Calculated properties

Ca₅MnO₆ (#12) by r²SCAN+U => net magnetic moment 0.00 μB per atom